DFT results

Nb2ReS4Se2 [P3m1] | optB88-vdW (remark: doubtful: it includes the strain energy of another functional's geometry) | ΔH<sub>f</sub> -0.92 eV atom⁻¹
Sr<sub>2</sub>NiAg [P6<sub>3</sub>/mmc], in the unit cell of Sr<sub>2</sub>NiCu | PBEsol | C33 44.53 GPa | C44 5.05 GPa | Poisson's ratio from the Hill-averaged bulk and shear moduli 0.389 | speed of sound (longitudinal, polycrystalline) 3.277 km s⁻¹ | polycrystalline transverse sound velocity 1.397 km s⁻¹ | Debye temperature from elastic wave velocities 153.3 K
Ga<sub>2</sub>SeTe<sub>2</sub> [Imm2], +2.25% [100] uniaxial strain | PBEsol | E<sub>strain</sub> 2.641 meV atom⁻¹ | uniaxial stress (tension positive) 1.347 GPa
Sc2Ga3 [Immm], +1.5% biaxial strain in the (100) plane, other dimensions held | r2SCAN | electronic density of states near the Fermi level (within about 0.2 eV) 0.653 states/eV per atom | E<sub>strain</sub> 4.775 meV atom⁻¹ | average in-plane normal stress (+ tensile, − compressive) 2.868 GPa
Fe<sub>3</sub>Co<sub>3</sub>Pt<sub>2</sub> [Fmmm], biaxially strained by -0.75% in the (010) plane | HSE06 | calculated E<sub>g</sub> 0.00 eV
Sc3Pd2GaSn3 [P-6] | HSE06 | calculated E<sub>g</sub> 0.00 eV
Ba3SSe2 [Immm] | vdW-DF-C09 | orientationally averaged effective hole mass (harmonic average) 0.478 m_0
HfMo3V2N6 [P3m1] | vdW-DF2 | volume per atom 10.6 Å3/atom